Q: What does r²SCAN+rVV10 give for a (100)-oriented UCuCsSe₃ surface (space group Cmcm) (terminated by UCuCsSe3 over UCuCsSe3)?
A: The γ_surf is 0.73 J/m^2.